Relaxed structures from a DFT study of these cases:
- interstitial C in RhSi (P213)
- off-center C on Si's site in RhSi (P213)
- interstitial C next to a vacancy of Rh in RhSi (P213)

They can include metastable forms and reference structures, such as a clean host or a free molecule. Learned potentials proposed many of the starting structures, and made any amorphous part.

A periodic cell (CRh108Si108), relaxed in r2SCAN:
217
Lattice="14.0495 0 0 0 14.0495 0 0 0 14.0495" pbc="T T T"
Rh 5.4 0.718 0.717
Rh 10.075 0.725 0.707
Rh 0.719 0.76 0.701
Si 1.661 3.145 0.717
Si 6.292 3.086 0.74
Si 10.977 3.108 0.715
Rh 5.405 5.403 0.716
Rh 10.073 5.412 0.708
Rh 0.769 5.457 0.692
Si 1.626 7.786 0.743
Si 6.288 7.766 0.74
Si 10.96 7.762 0.731
Rh 0.73 10.071 0.705
Rh 5.398 10.083 0.717
Rh 10.068 10.063 0.715
Si 1.612 12.438 0.744
Si 6.279 12.449 0.739
Si 10.907 12.368 0.72
Si 12.299 0.396 1.325
Rh 13.347 3.302 1.449
Si 7.753 0.745 1.608
Si 3.083 0.752 1.607
Rh 3.981 3.068 1.63
Rh 8.663 3.059 1.625
Si 3.094 5.429 1.602
Si 7.766 5.424 1.602
Si 12.407 5.513 1.593
Rh 3.976 7.745 1.63
Rh 8.645 7.74 1.627
Rh 13.335 7.753 1.626
Si 3.086 10.106 1.604
Si 7.754 10.102 1.605
Si 12.442 10.075 1.595
Rh 13.347 12.344 1.613
Rh 3.964 12.427 1.627
Rh 8.644 12.423 1.625
C 13.371 1.482 2.241
Rh 11.028 3.97 3.043
Si 5.439 1.601 3.078
Si 10.115 1.595 3.091
Rh 1.584 3.949 3.066
Rh 6.319 3.967 3.057
Si 0.74 6.295 3.08
Si 5.429 6.284 3.082
Si 10.105 6.283 3.081
Rh 1.632 8.65 3.067
Rh 6.309 8.647 3.063
Rh 10.986 8.644 3.057
Si 10.093 10.946 3.091
Si 0.75 10.957 3.095
Si 5.421 10.964 3.083
Rh 1.632 13.333 3.064
Rh 6.309 13.329 3.06
Rh 10.975 13.29 3.082
Si 0.834 1.633 3.233
Si 3.956 3.949 3.942
Si 8.636 3.936 3.939
Si 3.946 8.621 3.946
Si 8.623 8.62 3.946
Si 3.954 13.301 3.945
Rh 3.095 1.623 3.984
Rh 7.75 1.625 3.965
Si 13.308 3.971 3.985
Rh 3.055 6.288 3.958
Rh 7.745 6.303 3.967
Rh 12.425 6.326 3.979
Si 13.314 8.627 3.951
Rh 3.064 10.987 3.97
Rh 7.737 10.985 3.967
Rh 12.415 10.965 3.984
Si 8.613 13.301 3.952
Si 13.295 13.259 3.976
Rh 12.352 1.663 4.107
Rh 0.716 0.696 5.426
Rh 5.412 0.714 5.404
Rh 10.052 0.678 5.417
Si 6.289 3.08 5.42
Si 10.956 3.09 5.447
Rh 0.73 5.414 5.414
Rh 5.401 5.399 5.398
Rh 10.085 5.391 5.39
Si 1.609 7.768 5.425
Si 6.286 7.761 5.423
Si 10.968 7.764 5.429
Rh 0.721 10.082 5.406
Rh 5.399 10.08 5.402
Rh 10.074 10.072 5.407
Si 1.607 12.437 5.434
Si 6.286 12.441 5.428
Si 10.962 12.428 5.446
Si 1.606 3.09 5.451
Si 3.098 0.733 6.302
Si 7.76 0.737 6.294
Si 12.449 0.726 6.332
Rh 3.971 3.056 6.309
Rh 8.649 3.055 6.309
Si 3.09 5.424 6.289
Si 7.765 5.421 6.283
Si 12.453 5.425 6.291
Rh 3.967 7.74 6.301
Rh 8.651 7.733 6.31
Rh 13.338 7.743 6.315
Si 3.087 10.104 6.29
Si 7.759 10.099 6.288
Si 12.447 10.096 6.294
Rh 3.968 12.425 6.308
Rh 8.637 12.41 6.32
Rh 13.335 12.413 6.326
Rh 13.364 3.072 6.355
Rh 6.31 3.967 7.737
Rh 10.984 3.967 7.739
Rh 6.306 8.648 7.739
Rh 10.99 8.649 7.743
Rh 1.63 8.653 7.742
Rh 6.305 13.33 7.746
Si 0.749 1.603 7.783
Si 5.425 1.601 7.766
Si 10.095 1.592 7.767
Rh 1.644 3.977 7.758
Si 0.746 6.293 7.77
Si 5.424 6.285 7.762
Si 10.103 6.286 7.761
Si 0.745 10.967 7.772
Si 5.423 10.966 7.765
Si 10.1 10.961 7.768
Rh 1.629 13.329 7.75
Rh 10.987 13.322 7.752
Si 3.952 3.943 8.629
Si 8.621 3.944 8.625
Si 13.308 3.957 8.63
Rh 3.067 6.316 8.65
Rh 7.737 6.31 8.647
Rh 12.422 6.312 8.646
Si 3.949 8.628 8.625
Si 8.623 8.625 8.625
Si 13.311 8.631 8.626
Si 3.947 13.307 8.632
Si 8.619 13.305 8.631
Si 13.311 13.307 8.636
Rh 3.066 1.621 8.654
Rh 7.737 1.624 8.651
Rh 12.417 1.623 8.654
Rh 3.063 10.994 8.651
Rh 7.736 10.985 8.654
Rh 12.421 10.989 8.654
Rh 0.722 0.718 10.089
Rh 5.399 0.715 10.085
Rh 10.079 0.715 10.084
Si 1.611 3.086 10.098
Si 6.284 3.081 10.104
Si 10.958 3.083 10.095
Rh 0.719 5.412 10.077
Rh 5.403 5.398 10.081
Rh 10.075 5.403 10.072
Si 1.609 7.771 10.101
Si 6.285 7.767 10.103
Si 10.963 7.766 10.101
Rh 0.719 10.087 10.082
Rh 5.398 10.087 10.085
Rh 10.078 10.082 10.083
Si 1.607 12.448 10.113
Si 6.281 12.447 10.107
Si 10.961 12.443 10.109
Si 3.084 0.743 10.974
Si 7.759 0.74 10.967
Si 12.445 0.73 10.957
Rh 3.972 3.058 10.993
Rh 8.641 3.058 10.985
Rh 13.336 3.068 10.971
Si 3.091 5.432 10.959
Si 7.761 5.425 10.965
Si 12.439 5.439 10.952
Rh 3.974 7.745 10.989
Rh 8.646 7.741 10.987
Rh 13.336 7.751 10.984
Si 3.086 10.111 10.965
Si 7.76 10.105 10.967
Si 12.446 10.103 10.963
Rh 3.962 12.43 10.998
Rh 8.641 12.423 10.989
Rh 13.334 12.424 10.989
Si 0.751 1.619 12.428
Si 5.425 1.604 12.448
Si 10.093 1.606 12.426
Rh 1.638 3.988 12.403
Rh 6.312 3.965 12.426
Rh 10.979 3.976 12.398
Si 0.76 6.313 12.427
Si 5.428 6.287 12.443
Si 10.099 6.29 12.439
Rh 1.639 8.663 12.413
Rh 6.31 8.654 12.422
Rh 10.983 8.65 12.416
Si 0.745 10.967 12.445
Si 5.423 10.971 12.447
Si 10.092 10.956 12.437
Rh 1.62 13.338 12.446
Rh 6.307 13.336 12.424
Rh 10.974 13.319 12.423
Si 13.309 4.012 13.208
Rh 3.057 1.637 13.335
Rh 7.744 1.626 13.338
Rh 12.424 1.631 13.286
Si 8.628 3.945 13.305
Si 3.956 3.955 13.304
Rh 3.067 6.324 13.324
Rh 7.737 6.311 13.329
Rh 12.431 6.333 13.309
Si 3.952 8.632 13.306
Si 8.619 8.622 13.304
Si 13.314 8.636 13.297
Rh 3.064 10.996 13.333
Rh 7.735 10.993 13.338
Rh 12.418 10.981 13.323
Si 3.949 13.314 13.312
Si 8.616 13.307 13.305
Si 13.323 13.289 13.279

A periodic cell (CRh108Si107), relaxed in r2SCAN:
216
Lattice="14.0495 0 0 0 14.0495 0 0 0 14.0495" pbc="T T T"
Rh 0.674 0.685 0.632
Rh 5.378 0.706 0.72
Rh 10.076 0.709 0.715
Si 6.277 3.081 0.742
Si 10.975 3.08 0.741
Rh 0.71 5.41 0.703
Rh 5.399 5.403 0.717
Rh 10.083 5.392 0.724
Si 1.601 7.762 0.737
Si 6.282 7.768 0.738
Si 10.963 7.754 0.738
Rh 0.717 10.073 0.703
Rh 5.389 10.097 0.723
Rh 10.078 10.075 0.713
Si 6.267 12.449 0.744
Si 10.959 12.441 0.731
Si 1.589 12.464 0.727
Si 1.566 3.035 0.818
Si 7.757 0.738 1.6
Si 12.462 0.745 1.569
Si 3.034 0.784 1.617
Rh 3.976 3.054 1.633
Rh 8.652 3.056 1.625
Rh 13.321 3.067 1.598
Si 3.087 5.438 1.596
Si 7.763 5.422 1.602
Si 12.456 5.41 1.601
Rh 3.969 7.749 1.623
Rh 8.646 7.738 1.623
Rh 13.331 7.738 1.628
Si 3.072 10.114 1.598
Si 7.757 10.105 1.599
Si 12.44 10.079 1.585
Rh 3.914 12.446 1.648
Rh 8.642 12.418 1.624
Rh 13.335 12.38 1.634
Rh 1.669 4.061 3.03
Rh 10.98 13.317 3.044
Si 5.412 1.6 3.089
Si 10.104 1.601 3.067
Rh 11.013 3.944 3.066
Rh 6.314 3.969 3.059
Si 0.746 6.292 3.085
Si 5.424 6.29 3.083
Si 10.11 6.271 3.08
Rh 10.979 8.633 3.055
Rh 1.632 8.657 3.056
Rh 6.307 8.659 3.054
Si 0.73 10.948 3.069
Si 10.085 10.947 3.075
Si 5.41 10.981 3.077
Rh 6.3 13.332 3.052
Rh 1.523 13.466 3.059
C 0.261 0.801 3.601
Rh 12.495 1.577 3.922
Si 3.94 3.943 3.943
Si 8.632 3.94 3.94
Si 13.375 3.914 3.894
Si 3.943 8.64 3.941
Si 8.621 8.622 3.942
Si 13.311 8.605 3.942
Si 3.936 13.343 3.936
Si 8.617 13.31 3.941
Rh 3.103 1.62 3.981
Rh 7.742 1.623 3.965
Rh 3.073 6.345 3.991
Rh 7.74 6.311 3.966
Rh 12.428 6.299 3.967
Rh 12.4 10.937 3.968
Rh 3.014 11.047 3.964
Rh 7.732 10.994 3.97
Si 13.195 13.189 3.968
Rh 5.423 0.714 5.417
Rh 10.108 0.728 5.377
Si 1.622 3.095 5.363
Si 6.298 3.089 5.423
Si 11.001 3.079 5.413
Rh 0.715 5.404 5.403
Rh 5.406 5.403 5.398
Rh 10.085 5.389 5.391
Si 1.603 7.767 5.429
Si 6.284 7.769 5.421
Si 10.967 7.757 5.42
Rh 0.715 10.083 5.401
Rh 5.38 10.089 5.384
Rh 10.074 10.078 5.402
Si 10.944 12.438 5.42
Si 6.285 12.451 5.423
Rh 0.808 0.724 5.497
Si 1.62 12.428 5.472
Si 7.776 0.742 6.284
Si 12.429 0.746 6.319
Si 3.128 0.758 6.309
Rh 8.669 3.05 6.306
Rh 13.339 3.039 6.295
Rh 3.994 3.068 6.316
Si 3.089 5.424 6.282
Si 7.771 5.422 6.282
Si 12.456 5.415 6.274
Rh 8.654 7.737 6.308
Rh 13.334 7.74 6.308
Rh 3.974 7.75 6.321
Si 3.081 10.113 6.287
Si 7.761 10.107 6.284
Si 12.447 10.092 6.293
Rh 3.978 12.429 6.321
Rh 8.648 12.432 6.306
Rh 13.327 12.447 6.285
Rh 1.633 3.97 7.728
Rh 6.325 3.974 7.741
Rh 11.008 3.971 7.733
Rh 10.993 8.647 7.741
Rh 1.626 8.653 7.742
Rh 6.314 8.66 7.734
Rh 6.316 13.332 7.749
Rh 10.988 13.331 7.739
Si 0.748 1.638 7.808
Si 5.437 1.608 7.773
Si 10.11 1.606 7.766
Si 0.743 6.283 7.764
Si 5.426 6.287 7.764
Si 10.109 6.28 7.761
Si 0.738 10.969 7.765
Si 5.425 10.97 7.766
Si 10.102 10.964 7.763
Rh 1.627 13.328 7.758
Si 3.947 3.95 8.626
Si 8.634 3.943 8.624
Si 13.321 3.944 8.622
Rh 12.427 6.308 8.648
Si 3.942 8.629 8.629
Si 8.627 8.625 8.625
Si 13.31 8.621 8.627
Rh 12.425 10.999 8.636
Si 3.952 13.311 8.637
Si 8.626 13.31 8.63
Si 13.311 13.314 8.632
Rh 3.07 1.628 8.661
Rh 7.749 1.628 8.652
Rh 12.419 1.632 8.663
Rh 3.057 6.311 8.654
Rh 7.742 6.314 8.65
Rh 3.054 11 8.658
Rh 7.744 10.993 8.651
Rh 0.713 0.722 10.087
Rh 5.405 0.72 10.086
Rh 10.08 0.711 10.082
Si 1.608 3.09 10.112
Si 6.29 3.086 10.11
Si 10.97 3.084 10.11
Rh 0.72 5.397 10.083
Rh 5.402 5.4 10.08
Rh 10.081 5.396 10.076
Si 1.603 7.763 10.107
Si 6.287 7.766 10.106
Si 10.97 7.76 10.106
Rh 0.71 10.079 10.078
Rh 5.4 10.079 10.077
Rh 10.085 10.08 10.077
Si 1.598 12.441 10.111
Si 6.287 12.449 10.109
Si 10.966 12.445 10.107
Si 3.088 0.745 10.976
Si 7.765 0.741 10.972
Si 12.447 0.742 10.974
Rh 3.972 3.062 10.994
Rh 8.654 3.055 10.995
Rh 13.338 3.063 10.995
Si 3.083 5.421 10.972
Si 7.766 5.423 10.968
Si 12.45 5.422 10.967
Rh 3.971 7.742 10.993
Rh 8.651 7.74 10.991
Rh 13.334 7.737 10.993
Si 3.085 10.107 10.969
Si 7.764 10.104 10.968
Si 12.446 10.102 10.964
Rh 3.981 12.421 10.993
Rh 8.65 12.419 10.995
Rh 13.326 12.42 10.987
Si 0.749 1.611 12.445
Si 10.099 1.599 12.447
Rh 1.632 3.965 12.435
Rh 6.31 3.971 12.426
Rh 10.99 3.974 12.421
Si 0.744 6.282 12.448
Si 5.424 6.285 12.448
Si 10.104 6.281 12.449
Rh 10.988 8.647 12.421
Rh 1.629 8.653 12.418
Rh 6.307 8.655 12.426
Si 0.741 10.967 12.442
Si 5.421 10.971 12.45
Si 10.1 10.962 12.445
Rh 1.638 13.32 12.397
Rh 6.31 13.336 12.426
Rh 10.987 13.33 12.424
Si 5.417 1.604 12.457
Rh 3.054 1.633 13.339
Rh 7.733 1.628 13.342
Rh 12.404 1.636 13.321
Si 3.937 3.941 13.321
Si 8.627 3.944 13.31
Si 13.315 3.942 13.316
Rh 3.062 6.314 13.331
Rh 7.741 6.309 13.334
Rh 12.42 6.309 13.335
Si 3.943 8.631 13.309
Si 8.623 8.625 13.308
Si 13.308 8.621 13.305
Rh 3.058 10.996 13.335
Rh 7.735 10.991 13.337
Rh 12.418 10.986 13.327
Si 3.934 13.317 13.313
Si 8.619 13.307 13.313
Si 13.305 13.298 13.294

A periodic cell (CRh108Si107), relaxed in r2SCAN:
216
Lattice="14.0495 0 0 0 14.0495 0 0 0 14.0495" pbc="T T T"
Rh 0.69 0.684 0.599
Rh 5.387 0.708 0.721
Rh 10.091 0.715 0.723
Si 6.275 3.072 0.749
Si 10.981 3.078 0.743
Rh 0.704 5.416 0.687
Rh 5.384 5.381 0.723
Rh 10.082 5.388 0.727
Si 1.599 7.765 0.735
Si 6.283 7.764 0.74
Si 10.961 7.761 0.739
Rh 0.718 10.078 0.705
Rh 5.396 10.094 0.723
Rh 10.08 10.082 0.716
Si 1.595 12.462 0.723
Si 6.279 12.451 0.745
Si 10.975 12.454 0.744
Si 1.563 3.044 0.796
Si 3.02 0.745 1.561
Si 7.771 0.741 1.608
Si 12.509 0.752 1.591
Rh 8.658 3.053 1.641
Rh 13.327 3.083 1.583
Si 3.082 5.443 1.595
Si 7.763 5.414 1.607
Si 12.451 5.417 1.596
Rh 3.973 7.746 1.622
Rh 8.647 7.736 1.624
Rh 13.327 7.745 1.626
Si 3.075 10.111 1.597
Si 7.765 10.108 1.603
Si 12.444 10.097 1.594
Rh 3.932 12.438 1.636
Rh 8.656 12.428 1.634
Rh 13.355 12.403 1.635
Rh 3.954 3.007 1.678
Rh 1.649 4.093 3.01
Si 5.413 1.603 3.077
Si 10.158 1.613 3.081
Rh 11.028 3.934 3.077
Rh 6.306 3.96 3.062
Si 0.735 6.312 3.081
Si 5.42 6.284 3.085
Si 10.11 6.272 3.076
Rh 10.981 8.643 3.056
Rh 1.629 8.658 3.051
Rh 6.311 8.656 3.055
Si 0.733 10.956 3.079
Si 5.416 10.976 3.078
Si 10.101 10.964 3.078
Rh 6.299 13.335 3.054
Rh 11.018 13.345 3.056
Rh 1.568 13.412 3.075
C 0.719 1.129 3.616
Rh 12.674 1.555 3.914
Si 3.901 3.937 3.948
Si 8.63 3.934 3.945
Si 13.369 3.942 3.89
Si 3.949 8.638 3.939
Si 8.623 8.622 3.941
Si 13.304 8.618 3.942
Si 3.916 13.32 3.938
Si 8.635 13.316 3.94
Rh 2.783 1.63 3.998
Rh 7.743 1.615 3.976
Rh 7.736 6.305 3.964
Rh 12.421 6.309 3.966
Rh 3.07 6.353 3.993
Rh 3.031 11.021 3.966
Rh 7.738 10.999 3.968
Rh 12.41 10.964 3.969
Si 13.289 13.232 3.954
Rh 5.337 0.726 5.346
Rh 10.14 0.748 5.367
Si 6.281 3.081 5.412
Si 11.026 3.069 5.399
Si 1.593 3.166 5.419
Rh 0.707 5.427 5.408
Rh 5.397 5.395 5.396
Rh 10.082 5.383 5.384
Si 1.604 7.772 5.432
Si 6.286 7.766 5.421
Si 10.961 7.76 5.42
Rh 0.715 10.071 5.405
Rh 5.39 10.087 5.388
Rh 10.071 10.082 5.4
Si 10.961 12.445 5.415
Si 6.278 12.457 5.41
Rh 0.732 0.629 5.527
Si 1.61 12.384 5.492
Si 3.09 0.736 6.327
Si 7.777 0.741 6.268
Si 12.441 0.75 6.309
Rh 8.667 3.044 6.302
Rh 3.96 3.056 6.289
Rh 13.353 3.057 6.306
Si 3.085 5.435 6.286
Si 7.768 5.416 6.279
Si 12.445 5.426 6.278
Rh 3.979 7.749 6.323
Rh 8.651 7.734 6.304
Rh 13.324 7.746 6.313
Si 3.087 10.1 6.292
Si 7.762 10.112 6.281
Si 12.435 10.093 6.29
Rh 3.974 12.419 6.326
Rh 8.656 12.443 6.294
Rh 13.316 12.399 6.319
Rh 1.629 3.979 7.745
Rh 6.312 3.961 7.73
Rh 11.006 3.971 7.729
Rh 1.625 8.648 7.747
Rh 10.984 8.648 7.741
Rh 6.319 8.657 7.737
Rh 10.989 13.341 7.733
Rh 6.312 13.357 7.713
Si 0.742 1.627 7.816
Si 5.424 1.608 7.756
Si 10.111 1.61 7.763
Si 0.738 6.295 7.775
Si 5.428 6.282 7.762
Si 10.104 6.278 7.758
Si 0.734 10.955 7.78
Si 5.428 10.969 7.763
Si 10.099 10.97 7.763
Rh 1.629 13.303 7.786
Rh 7.743 1.628 8.645
Si 3.951 3.947 8.622
Si 8.63 3.942 8.617
Si 13.311 3.95 8.632
Rh 7.739 6.306 8.645
Si 3.949 8.625 8.632
Si 8.624 8.623 8.625
Si 13.302 8.624 8.632
Rh 7.738 11.007 8.642
Si 3.954 13.306 8.636
Si 8.626 13.317 8.62
Si 13.303 13.305 8.638
Rh 3.066 1.631 8.654
Rh 12.419 1.632 8.662
Rh 3.062 6.309 8.656
Rh 12.42 6.312 8.652
Rh 3.064 10.982 8.66
Rh 12.41 10.989 8.657
Rh 0.712 0.724 10.089
Rh 5.406 0.716 10.077
Rh 10.078 0.714 10.08
Si 1.606 3.089 10.116
Si 6.29 3.082 10.106
Si 10.966 3.086 10.107
Rh 0.718 5.403 10.087
Rh 5.406 5.396 10.08
Rh 10.076 5.395 10.075
Si 1.604 7.762 10.111
Si 6.29 7.763 10.107
Si 10.963 7.762 10.108
Rh 0.711 10.076 10.086
Rh 5.41 10.079 10.08
Rh 10.07 10.079 10.079
Si 1.598 12.43 10.112
Si 10.961 12.449 10.106
Si 6.292 12.454 10.104
Si 3.091 0.742 10.968
Si 7.765 0.742 10.969
Si 12.444 0.744 10.973
Rh 3.976 3.06 10.987
Rh 8.65 3.054 10.993
Rh 13.333 3.068 10.992
Si 3.087 5.421 10.972
Si 7.764 5.419 10.969
Si 12.443 5.426 10.969
Rh 3.976 7.74 10.993
Rh 8.648 7.734 10.995
Rh 13.331 7.74 10.996
Si 3.09 10.103 10.97
Si 7.763 10.108 10.969
Si 12.441 10.103 10.97
Rh 3.989 12.415 10.988
Rh 8.648 12.424 10.992
Rh 13.324 12.421 10.99
Si 0.751 1.613 12.432
Rh 1.636 3.966 12.428
Rh 6.309 3.966 12.429
Rh 10.985 3.973 12.42
Si 0.745 6.288 12.445
Rh 1.632 8.652 12.42
Rh 6.31 8.652 12.429
Rh 10.985 8.653 12.422
Si 0.742 10.967 12.444
Si 10.1 10.968 12.449
Rh 1.65 13.315 12.383
Rh 6.314 13.341 12.428
Rh 10.985 13.332 12.424
Si 5.424 1.604 12.452
Si 10.1 1.6 12.45
Si 5.423 6.28 12.451
Si 10.1 6.281 12.451
Si 5.428 10.97 12.45
Rh 3.065 1.638 13.324
Rh 7.741 1.629 13.346
Rh 12.405 1.636 13.318
Si 3.938 3.936 13.322
Si 8.627 3.941 13.315
Si 13.31 3.946 13.306
Rh 3.064 6.313 13.332
Rh 7.735 6.304 13.343
Rh 12.411 6.316 13.332
Si 3.947 8.63 13.309
Si 8.624 8.625 13.313
Si 13.306 8.627 13.308
Rh 3.063 10.993 13.334
Rh 7.739 10.997 13.341
Rh 12.419 10.994 13.333
Si 3.942 13.313 13.304
Si 8.627 13.313 13.317
Si 13.304 13.302 13.29

A periodic cell (CRh107Si108), relaxed in r2SCAN:
216
Lattice="14.0495 0 0 0 14.0495 0 0 0 14.0495" pbc="T T T"
Rh 0.595 0.667 0.667
Rh 10.088 0.696 0.715
Rh 5.379 0.839 0.729
Si 1.388 3.009 0.664
Si 6.405 3.035 0.729
Si 10.951 3.083 0.724
Rh 5.393 5.228 0.694
Rh 0.738 5.378 0.743
Rh 10.08 5.406 0.709
Si 1.603 7.775 0.736
Si 6.3 7.775 0.733
Si 10.971 7.764 0.739
Rh 0.726 10.092 0.708
Rh 5.398 10.051 0.701
Rh 10.08 10.073 0.71
Si 10.974 12.435 0.744
Si 6.27 12.453 0.735
Si 1.663 12.521 0.78
Si 7.785 0.73 1.6
Si 12.421 0.723 1.605
Rh 8.676 3.054 1.633
Rh 13.268 3.055 1.624
Si 7.786 5.411 1.608
Si 12.435 5.424 1.602
Rh 4.011 7.695 1.639
Rh 8.648 7.739 1.63
Rh 13.344 7.733 1.625
Si 3.082 10.113 1.596
Si 7.764 10.107 1.596
Si 12.454 10.101 1.598
Rh 8.659 12.408 1.623
Rh 13.33 12.398 1.64
Si 3.601 2.245 1.651
Si 3.024 5.495 1.673
Rh 4.013 12.362 1.65
C 4.192 3.992 2.005
Si 0.763 1.533 3.019
Rh 6.269 3.946 3.022
Rh 1.634 8.658 3.04
Rh 6.329 13.344 3.031
Si 5.458 1.543 3.12
Si 10.114 1.59 3.087
Rh 1.536 3.918 3.068
Rh 10.978 3.972 3.068
Si 0.722 6.284 3.092
Si 10.111 6.289 3.081
Si 5.457 6.353 3.123
Rh 6.319 8.662 3.068
Rh 10.995 8.65 3.052
Si 0.747 10.975 3.077
Si 5.425 10.963 3.09
Si 10.108 10.962 3.084
Rh 1.618 13.322 3.062
Rh 10.989 13.322 3.067
Rh 3.047 1.691 3.941
Si 8.626 3.944 3.949
Si 3.866 3.997 3.932
Si 8.633 8.631 3.947
Si 13.313 8.63 3.942
Si 8.632 13.301 3.944
Si 13.319 13.304 3.94
Si 3.911 13.353 3.869
Rh 7.744 1.635 3.978
Rh 12.425 1.615 3.965
Si 13.279 3.927 3.963
Rh 3.011 6.339 4.005
Rh 7.746 6.294 3.962
Rh 12.42 6.309 3.969
Si 3.94 8.646 3.953
Rh 3.053 10.994 3.972
Rh 7.741 10.991 3.97
Rh 12.424 10.985 3.972
Rh 0.735 0.708 5.391
Rh 5.387 0.694 5.399
Rh 10.082 0.712 5.401
Si 1.582 3.066 5.423
Si 6.279 3.081 5.415
Si 10.963 3.075 5.422
Rh 0.699 5.395 5.402
Rh 5.381 5.395 5.372
Rh 10.082 5.406 5.402
Si 1.591 7.78 5.435
Si 6.288 7.773 5.43
Si 10.969 7.767 5.423
Rh 0.72 10.084 5.4
Rh 5.402 10.088 5.407
Rh 10.082 10.079 5.403
Si 6.28 12.448 5.42
Si 10.971 12.442 5.427
Si 1.615 12.452 5.418
Si 3.081 0.728 6.296
Si 7.764 0.734 6.287
Si 12.453 0.732 6.28
Rh 13.326 3.049 6.31
Rh 3.975 3.056 6.307
Rh 8.649 3.059 6.308
Si 3.073 5.426 6.297
Si 7.763 5.423 6.282
Si 12.444 5.428 6.29
Rh 3.977 7.742 6.317
Rh 8.646 7.741 6.305
Rh 13.332 7.743 6.312
Si 3.085 10.116 6.291
Si 7.766 10.109 6.29
Si 12.452 10.11 6.287
Rh 3.969 12.428 6.308
Rh 8.648 12.423 6.308
Rh 13.339 12.425 6.308
Rh 1.622 3.963 7.731
Rh 6.307 3.978 7.726
Rh 10.991 3.969 7.734
Rh 1.627 8.659 7.744
Rh 6.307 8.655 7.746
Rh 10.993 8.654 7.741
Rh 1.623 13.324 7.749
Rh 6.309 13.33 7.748
Rh 10.996 13.326 7.739
Si 0.734 1.59 7.757
Si 5.422 1.594 7.759
Si 10.107 1.596 7.759
Si 0.736 6.29 7.766
Si 5.421 6.289 7.765
Si 10.106 6.29 7.76
Si 0.742 10.971 7.77
Si 5.421 10.976 7.771
Si 10.105 10.969 7.768
Rh 3.055 1.618 8.637
Rh 7.737 1.622 8.642
Rh 12.416 1.621 8.649
Si 3.941 3.948 8.6
Si 8.627 3.946 8.617
Si 13.304 3.943 8.622
Rh 3.054 6.314 8.644
Rh 7.738 6.314 8.645
Rh 12.422 6.315 8.65
Si 3.941 8.636 8.631
Si 8.628 8.628 8.627
Si 13.312 8.631 8.632
Si 3.945 13.306 8.63
Si 8.626 13.303 8.625
Si 13.311 13.306 8.627
Rh 3.06 11 8.663
Rh 7.741 10.991 8.655
Rh 12.428 10.992 8.658
Rh 0.709 0.713 10.073
Rh 5.403 0.713 10.086
Rh 10.08 0.704 10.073
Si 1.579 3.074 10.082
Si 6.292 3.074 10.076
Si 10.964 3.084 10.092
Rh 0.714 5.407 10.075
Rh 5.394 5.398 10.072
Rh 10.08 5.407 10.071
Si 1.601 7.771 10.108
Si 6.28 7.768 10.104
Si 10.968 7.766 10.107
Rh 0.721 10.084 10.094
Rh 5.392 10.088 10.087
Rh 10.081 10.08 10.088
Si 10.968 12.44 10.106
Si 1.614 12.453 10.124
Si 6.281 12.452 10.122
Rh 3.959 3.042 10.939
Si 3.069 5.433 10.946
Si 3.09 0.737 10.961
Si 7.766 0.731 10.96
Si 12.443 0.735 10.962
Rh 8.66 3.056 10.968
Rh 13.321 3.058 10.977
Si 7.767 5.427 10.953
Si 12.445 5.429 10.961
Rh 3.963 7.737 10.995
Rh 8.648 7.733 10.998
Rh 13.337 7.74 10.997
Si 3.082 10.119 10.983
Si 7.76 10.108 10.969
Si 12.452 10.105 10.973
Rh 3.979 12.437 11.023
Rh 8.637 12.423 10.995
Rh 13.35 12.421 11.006
Si 0.725 1.599 12.441
Si 5.424 1.62 12.449
Si 10.109 1.59 12.424
Rh 1.595 3.962 12.389
Rh 6.337 3.953 12.371
Rh 10.979 3.985 12.407
Si 5.433 6.285 12.434
Si 10.104 6.292 12.446
Rh 1.633 8.638 12.435
Rh 10.994 8.641 12.425
Rh 6.311 8.655 12.41
Si 10.104 10.963 12.447
Rh 10.99 13.318 12.416
Rh 1.673 13.399 12.426
Si 0.743 6.284 12.457
Si 0.757 10.984 12.458
Si 5.414 10.981 12.461
Rh 6.299 13.359 12.468
Si 3.967 4.001 13.11
Rh 7.789 1.611 13.308
Rh 12.378 1.644 13.31
Si 8.64 3.945 13.291
Si 13.283 3.953 13.294
Rh 3.078 6.283 13.347
Rh 12.439 6.306 13.341
Si 3.946 8.619 13.311
Si 8.624 8.624 13.308
Si 13.317 8.63 13.313
Rh 3.049 11.004 13.336
Rh 7.734 10.99 13.334
Rh 12.424 10.983 13.332
Si 8.63 13.294 13.313
Si 13.29 13.295 13.303
Rh 3.062 1.776 13.431
Rh 7.704 6.309 13.354
Si 3.909 13.372 13.417
